At the LAK on r²SCAN geometries level, a Zn atom (bonded to 4 O at 1.93 to 2.02 Å) in a-Ga-Zn-O (cation ratio Ga:Zn = 1:2) (defect-free, quenched sample 7) (remark: such values missed their lab check; a learned potential made the glass) shows a C_Q(⁶⁷Zn) of -14.4 MHz.
According to HSE06-D3(BJ)//r²SCAN+rVV10 with a ωB97M-V cluster correction, the reaction O-H* + SiMe2Cl2 → O-SiMe2Cl* + HCl (first ligand exchange) on amorphous SiO2 with 4.1 OH per nm² (1.45 nm² cell) (remark: not checked against measurements; one patch of a glass that a learned potential made) has a reactant adsorption energy (negative if bound) of -0.91 eV, an E(separated products) − E(separated reactants) of -0.44 eV, a reaction energy from isolated reactants to adsorbed products (before desorption) of -0.70 eV and an energy of desorption of the volatile reaction product of 0.26 eV.
According to rev-vdW-DF2, the reaction CH3C(O)CHC(CH2)O* → CH3C(O)CHCCH2* + O* on Si-terminated IrSi(011) (axes b < a < c) precovered with 15.3 Si per nm² (1.57 nm² cell) (remark: this method missed its lab check on clean surfaces' barriers; the surface itself rearranges; an adsorbed state may be short-lived; the barrier may be too high, as the path starts above the reactants' lowest state; the layer is metastable) has an E_TS − E_IS, with the adsorbed reactant as initial state of 1.11 eV.
According to r²SCAN+rVV10, the reaction Si-O + HCl → Si-Cl + H-O of one molecule with one Si-O bond in borophosphosilicate glass with three B and two P to 14 Si (modelled as Si28B6P4O75) (at one 1.61 Å bond picked for a low transition state, with the attacked Si bonded to 4 O, and the leaving O to 2 Si at an angle of 140° to the bond, before the molecule comes) (remark: the glass is a bond-switching model) has a Bader effective charge of the Si being attacked of 3.28 e and a QTAIM charge of the leaving O atom of -1.62 e.
According to rev-vdW-DF2, SiH2CH3 adsorbed on Si-terminated CoSi2(111) with 16.1 × 10¹⁴ atoms/cm² of predeposited Si (1.12 nm² cell) has a q_Bader(ads) of 0.21 e, an adsorbate-induced work function change of -0.39 eV and a largest harmonic frequency of the adsorbed species of 3024 cm-1.
According to r²SCAN ΔSCF on r²SCAN+rVV10 geometries, a Si atom (in Cl4Si2; bonded to Cl and Si, and to N of the surface) of the adsorbed product of the step N-Si(SiCl3)Cl2* + H → N-Si(SiCl3)Cl* + HCl (earlier: Si2Cl6 binds at N-H and loses Cl as HCl; SiCl3 = trichlorosilyl) on β-Si3N4(0001) surface with 6.0 NH2 and 6.0 NH groups per nm² (coverage 0.67 per nm²) (remark: not checked against measurements; the product may have lower forms; less sure, as electrons probably drifted into a level that the hole pulls down) has a BE(Si 2p3/2) − BE(Si 2p3/2, Si bonded to 3 Cl and Si in Si2Cl6 gas) of -3.74 eV and a relaxation contribution to the Si 2p3/2 chemical shift, referenced to silicon bonded to 3 Cl and one Si in the free Si2Cl6 molecule of -1.31 eV.
According to r²SCAN, the chlorine-on-oxygen substitutional defect in InGaZnO4 (amorphous) (at an O site originally bonded to Zn at 1.91 Å, In at 2.16 Å, In at 2.16 Å, In at 2.29 Å, Fermi level at the conduction band minimum, against ½Cl2 and ½O2) (remark: a learned potential made the glass; not checked against measurements; one site in one model) has an E^f (q = +1) of 2.24 eV.
According to r²SCAN, a Ti atom (bonded to 5 N at 1.94 to 2.14 Å and 1 O at 2.17 Å; bonded to the added O; 2.2 Å into the electrode from the electrode's other outer plane) at O on N's site (4.3 Å into the electrode from the electrode's outer plane) in a stack of TiN(001)/a-Al2O3/TiN(001) MIM structure with 5.2 added oxygen atoms per nm² (remark: one small model of the interface; the stack has a lower, rebuilt form) has a Bader atomic charge Q_B(Ti) in the electronic ground state of 1.92 e.
According to r²SCAN on HSE06 geometries, Hf on Ge's site next to N on O's site in α-quartz GeO2 in P3121 (charge +1, spin 1, about C1 symmetry) (remark: such values missed their lab check; not corrected for spin contamination; values under 150 MHz may be the supercell's) has a D_SS of 53519 MHz and an unsigned ZFS E value (electron spin dipolar term only) of 10 MHz.
According to DD-r²SCAN, vanadium substituting for Si complexed with B substituting for C in 4H-SiC in #186 (in its lowest form at each charge) (remark: not checked against measurements) has a minimum principal component of the elastic dipole tensor, charge state -1, Fermi level at the valence band maximum (positive for expansion) of 8.1 eV, an elastic dipole tensor, middle principal component, q = -1, E_F at VBM, positive if the defect expands the lattice of 13.6 eV and a highest elastic dipole principal value for the defect with charge -1, Fermi level at the top of the valence band (expansion positive) of 15.6 eV.
According to RPBE ΔSCF on r²SCAN+rVV10 geometries, a C atom (bonded to 3 H and O) of intact adsorbed MeOH on bare Pt(111) surface (coverage 0.94 per nm²) (remark: not checked against measurements) has a core-level C 1s binding-energy shift (relative to C bonded to 3 H and O in gaseous MeOH, after adding the adsorbate-free surface's work function) of -1.17 eV.
According to rev-vdW-DF2, Ni(EtCp)2 adsorbed on Al/Ni-terminated NiAl(110) precovered with 2.4 (EtCp) per nm² (1.64 nm² cell) (remark: the search may have missed a lower arrangement of the layer) has a q_Bader(ads) of 0.03 e, an adsorbate-induced work function change of -0.21 eV and a largest harmonic frequency of the adsorbed species of 3154 cm-1.
At the HSE level, O vacancy in amorphous In–Y–O with a cation ratio In:Y of 5:1 (mean over sites, Fermi level at the conduction band minimum, against ½O2) (remark: a learned potential made the glass; not checked against measurements; some of its traps are shallow in r2SCAN, and may ionise in a larger cell; at some sites another trap is over 1 eV lower) shows an E^f (q = 0) of 3.60 eV.
According to HSE06 on r²SCAN geometries, a Ga atom (bonded to 6 O; 2.61 Å from the defect) at interstitial H (charge -1; as a hydroxyl; nearest metals Ga at 2.4 Å, Ga at 2.6 Å, Ga at 2.8 Å, Ga at 2.8 Å and Ga at 2.9 Å) in Ga2O3 in the amorphous phase (remark: such values missed their lab check; a learned potential made the glass; metals trap two of the electrons) has a gallium-71 quadrupolar coupling C_Q of 13.0 MHz.
At the r²SCAN+rVV10 level, an N atom (in C4H13HfN2O; bonded to 2 C and Hf; one of 2 alike) of the adsorbed product of the step O-Hf(NMe2)3* + H2O → O-Hf(NMe2)2(OH)* + HNMe2 (earlier: Hf(NMe2)4 binds at O-H and loses NMe2 as HNMe2) on OH-terminated m-HfO2(001) (7.6 bridging OH nm⁻²) (coverage 0.95 per nm²) (remark: the product may have lower forms) shows a min. N-C bond distance of 1.44 Å, a length of the longest nitrogen–carbon bond of 1.45 Å, a bond distance R(N–Hf) of 2.06 Å and a height h above the top non-H atom of the adsorbate-free slab of 2.7 Å.
At the RPBE at r²SCAN's lattice level, a H_i-P_Te pair in CdTe (charge 0, C3v symmetry) (remark: the structure may be metastable in r2SCAN) shows a length of the H–P bond at the defect center in a supercell of 64 lattice sites with single-k-point sampling of 1.433 Å.
At the r²SCAN+rVV10 on rev-vdW-DF2 geometries level, an ordered monolayer of the carboxylic acid C7H5F9O2 (R-COOH → RCOO* + ½ H2, R = 1H,1H,2H,2H-perfluorohexyl) on bare Ni(111) (2.75 molecules per nm², 1 per cell) (remark: this kind of calculation missed its lab check; such changes were mostly too negative) shows a ΔWF upon coating of -0.43 eV.
At the HSE06-D3(BJ) on r²SCAN+rVV10 geometries level, 2L-MgBr2 (antiparallel, AbC AcB → AbC BaC sliding) (sites lettered from the bottom, anions in capitals) (remark: not checked against measurements) shows a change in the electrostatic potential step (top vacuum minus bottom vacuum) of 8.6 mV and a half the magnitude of the change in 2D out-of-plane polarization on switching of 0.038 pC/m.
According to r²SCAN+rVV10//rev-vdW-DF2, the reaction H2* + Br* -> HBr* + H* on molybdenum/silicon-terminated tetragonal MoSi2(110) (remark: not checked against measurements) has a reaction energy at infinite separation of the adsorbed species of 1.48 eV.
At the optB88-vdW//rev-vdW-DF2 level, the dissociation of adsorbed CH3CH2CH2N(CH3)CH3 into adsorbed CH3CHCH2N(CH3)CH3 and H on Ni/Si-terminated NiSi(010) (b < a < c setting) (remark: the same calculation in rev-vdW-DF2 missed its lab check) shows an E_TS − E_IS, with the adsorbed reactant as initial state of 1.04 eV and a transition-state energy referenced to the vapor-phase reactant of -0.30 eV.
At the HSE level, a N_O-Mg_Al pair in α-Al2O3 (in its lowest form at each charge) (remark: the supercell may bias an open shell's anisotropy; not checked against measurements) shows a minimum principal component of the elastic dipole tensor, charge state -1, Fermi level at the valence band maximum (positive for expansion) of 4.3 eV, an elastic dipole tensor, middle principal component, q = -1, E_F at VBM, positive if the defect expands the lattice of 14.8 eV and a highest elastic dipole principal value for the defect with charge -1, Fermi level at the top of the valence band (expansion positive) of 15.6 eV.
According to HSE, an C atom in an interstitial position near the boundary between nitrided SiO2 and 4H-SiC polar faces (2.2 Å into the amorphous SiO2 from interface 2, the C face, (000-1), of 4H-SiC against nitrided SiO2, bonded to 1 O + 1 Si at charge +2, bonded to 1 O + 2 Si at charge -2, Fermi level at the VBM of 4H-SiC, against graphite) (remark: one site in one model; includes a wider rearrangement of the stack; not checked against measurements) has a defect formation energy E_f for q = +1 of 3.75 eV and a defect formation energy E_f for q = 0 of 4.19 eV.
At the level of a mean-field microkinetic model on r²SCAN+rVV10//rev-vdW-DF2 (worse than guessing on published processes), thermal ALD of RuAl on Al/Ru-terminated RuAl(110) from Ru(chd)(CO)3, then AlH3(N(CH3)3) (doses: 10 Pa for 2 s then 100 Pa for 10 s, with 5 s purges, chd: 1,3-cyclohexadiene) (remark: this model missed its lab check; growth from the precursor alone may be false; the model has no sink for the precursor's carbon, so any that stays limits growth; the slab's lower magnetic state isn't used; unlimited, CVD-like growth from an endless supply of gas, off the film's composition, with solid Al2O3 favoured; the co-reactant alone keeps depositing its own metal) shows a net per-cycle Al growth at 200 °C of 1.1e+07 atoms/nm² and a net per-cycle Ru growth at 200 °C of 0.27 atoms/nm².
According to GGA-PBEsol, HfO2 (polar orthorhombic, No. 29) doped with Al and Mo on 6.25% and 3.12% of the cation sites respectively (stress-free, one quasi-random Hf29Al2MoO64 cell) (remark: not checked against measurements) has an a of 5.235 Å, a b of 4.985 Å and a c-axis lattice constant of 5.023 Å.
At the TASK level, N on O's site near the interface of amorphous SiO2 on amorphous InGaZnO4 (6.5 Å into the amorphous InGaZnO4 from interface 1) (remark: one site in one model; shallow levels aren't counted; includes a wider rearrangement of the stack; a lower state of another sort isn't counted; a more oxidized form may be more stable) shows a most stable defect charge state with the Fermi energy at the amorphous InGaZnO4 valence-band edge of 5 e and a stable charge state at the CBM of amorphous InGaZnO4 of -1 e.
At the r²SCAN with semicore states level, an In atom (bonded to 6 O at 2.09 to 2.44 Å) in amorphous 3:2:1 indium-gallium-zinc oxide (defect-free, quenched sample 4) (remark: such values missed their lab check, which had only other elements; a learned potential made the glass) shows a ¹¹⁵In quadrupolar coupling constant C_Q of -191 MHz.
According to r²SCAN on HSE06 geometries, Sn on Zr's site in monoclinic ZrO2 in P21/c (charge -1, spin 1/2, about C1 symmetry) (remark: this charge is never the stable one) has a total net spin on oxygen atoms of 0.48 electrons, a total net spin on tin atoms of 0.38 electrons and a total net spin on zirconium atoms of 0.14 electrons.
According to r²SCAN with semicore states, a Ga atom (bonded to 4 O at 1.82 to 1.90 Å) (the lower in coupling of 2 such) in a-In-Ga-O (cation ratio In:Ga = 1:5) (defect-free, quenched sample 7) (remark: such values missed their lab check; a learned potential made the glass) has a gallium-71 quadrupolar coupling C_Q of 23.6 MHz.
At the r²SCAN+rVV10//rev-vdW-DF2 level, the reaction Ni(CH2CHCH2)(Cp)* → Ni(CH2CHCH2)* + (Cp)* on Ni-terminated δ-Ni2Si(100) (axes b < a < c) precovered with 22.9 Ni per nm² (1.05 nm² cell) (remark: the same calculation in rev-vdW-DF2 missed its lab check on clean surfaces' barriers; may include the slab's own magnetism; an adsorbate's ring lies on the surface, and has nearly left its metal; an adsorbed state may be short-lived; the program warned about an electronic state) shows an E_TS − E_IS, with the adsorbed reactant as initial state of 0.13 eV.
At the ωB97M-V//ωB97X-D3(BJ) level, the gas-phase reaction MoH2Cp2 + Si(NH2)4 → MoH2(NH2)Cp + Si(NH2)3(cyclo[CHCHCHCHCH]) (second reactant: a molecular model of an amino group; surface modeled: silicon nitride) (remark: not checked against measurements; the saddle lies below the separated products; another of the model's groups binds in the highest saddle, which may lie too low; a lower saddle may exist) shows a ΔH‡(298 K) relative to separated reactants on the singlet surface of 243.9 kJ/mol.
At the r²SCAN+rVV10 level, a stepped Al(100) surface with a single Pd adatom at a close-packed step shows a minimum Al distance at the step's foot of 2.43 Å and an absolute Hirshfeld spin magnetic moment at the base of the step of 0.00 Bohr magnetons.
According to r²SCAN, a H_i-Be_Ga pair in CuAu-I ordered In0.5Ga0.5As (In and Ga in alternate (001) planes (the real alloy is mostly random), charge 0, Cs symmetry, local vibrational mode: the 5th highest of 6, a bend or wag of H across its bonds to As and Be) (remark: the cell may be too small) has a kinetic energy distribution (KED) fraction for the H atom in the defect of 0.91, a kinetic energy distribution (KED) fraction for the Be atom in the defect of 0.04, a squared amplitude of the normalised mass-weighted eigenvector on one As atom at a distance of 1.53 Å from the defect H of 0.03 and an angle between the c axis and the displacement of the defect H atom of 90 deg.